| Compound | Symmetry | Theory | Result | expt. |
|---|---|---|---|---|
| AgI | Cm, no. 8 | HSEsol | theoretical least direct gap 1.38 eV; density 5.84 g/cm³; energy above competing phases 28 meV/atom | AgI (iodargyrite, P63mc): density = 5.684 g/cm³; AgI (wurtzite, P63mc): band gap = 2.8 eV (300 K) |
| double perovskite Ba2InSbO6 | - | hybrid DFT (HSE06) | theoretical least direct gap 2.74 eV | - |
| TlCo2AlO6 | C2/m, no. 12 | hybrid DFT (HSE06) | theoretical least direct gap 3.16 eV | - |
| K2ScCrO4 | P2/m, no. 10 | r2SCAN+U | theoretical least direct gap 3.26 eV | - |
| TlFeO3 | P63/mmc | hybrid DFT (HSE06) | theoretical least direct gap 2.52 eV | - |
| Cs2MnBrCl4 | P4/mmm, no. 123 | r2SCAN+U | theoretical least direct gap 1.08 eV | - |
| MnF3 | C2/c, no. 15 | hybrid DFT (HSE06) | theoretical least direct gap 2.34 eV; density 3.40 g/cm³ | density = 3.701 g/cm³ (monoclinic, VF3 type, powder, 291 K, X-ray diffraction) |
| Y6OsI10 | P-1 | hybrid DFT (HSE06) | theoretical least direct gap 0.74 eV; theoretical band gap with spin-orbit coupling 0.67 eV | - |
| Ca2PtH4 | I4/mmm, no. 139 | hybrid DFT (HSE06) | theoretical least direct gap 1.02 eV | - |
| MgZnB4C4 | P2/m, no. 10 | hybrid DFT (HSE06) | theoretical least direct gap 2.03 eV; density 3.27 g/cm³; energy above competing phases 127 meV/atom | - |
| Ca4MnO5 | R-3m, no. 166 | hybrid DFT (HSE06) | theoretical least direct gap 4.31 eV; density 3.73 g/cm³ | - |
| MgSiF6 | P-31c, no. 163 | DFT (r2SCAN) | theoretical least direct gap 8.92 eV | - |